Computed values

| compound | symmetry | case | theory | ionization energy [eV] |
|---|---|---|---|---|
| Hf1 Sn6 Te8 | R-3 | (0001) slab | r²SCAN+rVV10 | 5.24 |
| tetragonal CaTiO3 | - | (100) slab | r²SCAN+rVV10 | 6.61 |
| Hf2 N4 Zr1 | Pnma | (001) slab | r2SCAN | 5.26 |
| Mg4CdTe5 | P3m1 | (11-20) surface | r²SCAN+rVV10 | 5.88 |